* Bi$_{3}$SnPt$_{2}$ (space group No. 6): r²SCAN+rVV10 PDOS(E$_{F}$) of platinum 5d orbitals per eV per atom of Pt 0.12, PDOS(E$_{F}$) of tin 5s orbitals per eV per atom of Sn 0.047, PDOS(E$_{F}$) of tin 5p orbitals per eV per atom of Sn 0.24, PDOS(E$_{F}$) of bismuth 6s orbitals per eV per atom of Bi 0.026, PDOS(E$_{F}$) of bismuth 6p orbitals per eV per atom of Bi 0.32
* CuMo6Te6 (space group C2): r²SCAN+rVV10 number of 5p electrons per tellurium atom in filled states 4.3, occupied Te 5p band centre relative to E$_{F}$ -2.82 eV
* Rb$_{6}$SbO$_{5}$Cl (space group No. 216): r²SCAN+rVV10 electron DOS mass m$_{de}$ 0.47 mₑ, effective DOS N$_{c}$ (T = 300 K) 8e+18 cm⁻³, CB1–CB2 separation 1.97 eV, hole effective mass 43 mₑ, density-of-states mass m$_{d}$* for holes 42 mₑ, N$_{v}$ at room temperature 6.7e+21 cm⁻³
* monoclinic BIT: r²SCAN+SOC r2SCAN band gap with spin-orbit coupling 2.63 eV; vs measured: Bi4Ti3O12 (phase not stated): band gap 3.1 eV
* NbTl$_{3}$Se$_{4}$ (space group No. 217): r²SCAN+rVV10 energy separation between the two highest valence bands 0.33 eV
* Pb5Ga3F19 (space group I4cm): DFT (r2SCAN) d$_{NN}$(Ga–F) 1.86 angstrom, d$_{NN}$(Pb–F) 2.34 angstrom
* MnCu$_{4}$Cl$_{6}$F (space group No. 216): r²SCAN+U calculated VBM-to-CBM gap of the insulating spin channel 2.16 eV
* InMn$_{7}$N$_{2}$ (space group No. 123): DFT (r2SCAN) log-log slope of magnetic moment versus volume 0.75, incompressibility K 107 GPa
* K$_{2}$RbCsOI$_{2}$ (space group No. 107): r²SCAN+rVV10 shifted to the HSE06 gap ordinary index n$_{o}$ at 589 nm (E ⊥ c) 1.75, n (E ∥ c, λ = 589 nm) 1.83
* FeEuCsO$_{3}$ (space group No. 63): r²SCAN+U d$_{NN}$(Fe–O) 1.88 angstrom, d$_{NN}$(Eu–O) 2.41 angstrom, d$_{NN}$(Cs–O) 3.21 angstrom
* V$_{2}$Cr$_{2}$MgS$_{8}$ (space group No. 44): DFT (r2SCAN) magnetic polarization J 0.38 T
* PtMgO$_{3}$ (space group No. 161): DFT (r2SCAN) ⟨q$_{Bader}$⟩(Mg) 1.76 e, ⟨q$_{Bader}$⟩(Pt) 1.58 e, ⟨q$_{Bader}$⟩(O) -1.11 e
* NaInW2O8 (space group P2/c): DFT (r2SCAN) ⟨q$_{Bader}$⟩(Na) 0.90 e, ⟨q$_{Bader}$⟩(In) 2.05 e, ⟨q$_{Bader}$⟩(W) 3.10 e, ⟨q$_{Bader}$⟩(O) -1.14 e
* Al$_{4}$Rh$_{2}$Zr$_{5}$ (space group No. 55): DFT (r2SCAN) average atomic basin volume of zirconium from Bader analysis 16.0 Å^3, average atomic basin volume of rhodium from Bader analysis 24.3 Å^3, average atomic basin volume of aluminum from Bader analysis 19.5 Å^3
* PtNi$_{12}$Sb$_{3}$ (space group No. 123): DFT (r2SCAN) calculated electronic band gap 0.0 eV
* HgCaCs$_{2}$Cl$_{6}$ (space group No. 225): r²SCAN+rVV10 shifted to the HSE06 gap n$_{∞}$ 1.75, clamped-ion dielectric permittivity ε(∞) 3.07, refractive index at a wavelength of 589 nm 1.78, Abbe value 34, photon energy at which the direct absorption coefficient reaches 1 μm⁻¹ 4.42 eV, calculated absorption onset relative to the band gap 0.37 eV